LAK on r²SCAN geometries gives an H atom (neighbours Zn at 1.71 Å (which has 3 O), Zn at 1.76 Å (3 O); nearest O at 2.82 and 2.90 Å) at an O vacancy holding one H (charge 0; as H on metal; the missing O was bonded to 1 Ga and 2 Zn; nearest metals Ga at 1.9 Å, Zn at 1.9 Å, Zn at 2.2 Å, Zn at 3.4 Å and Ga at 3.8 Å) in amorphous InGaZnO4 (remark: not checked against measurements; a learned potential made the glass; it may ionize in a larger cell; this form is never the stable one in HSE06) a ¹H Fermi contact hyperfine coupling of 103 MHz, a smallest-magnitude principal value of the ¹H hyperfine tensor of 97.0 MHz, an A$_{mid}$(¹H) (hyperfine principal value of intermediate magnitude) of 99.0 MHz and a principal hyperfine parameter A$_{ii}$ of ¹H (largest in magnitude) of 113 MHz.
DFT (r2SCAN) gives an H atom (neighbours In at 1.83 Å (which has 5 O); nearest O at 2.69 and 2.75 Å) at an O vacancy holding one H (charge 0; as H on metal; the missing O was bonded to 1 In, 1 Ga and 1 Zn; nearest metals Zn at 2.3 Å, Ga at 2.4 Å, In at 2.6 Å, Ga at 2.9 Å and Zn at 3.1 Å) in amorphous InGaZnO_x (In/Ga/Zn molar ratio 1/4/1) (remark: not checked against measurements; a learned potential made the glass; this form is never the stable one in HSE06) a ¹H Fermi contact hyperfine coupling of 14.3 MHz, a smallest-magnitude principal value of the ¹H hyperfine tensor of 12.8 MHz, an A$_{mid}$(¹H) (hyperfine principal value of intermediate magnitude) of 13.0 MHz and a principal hyperfine parameter A$_{ii}$ of ¹H (largest in magnitude) of 17.1 MHz.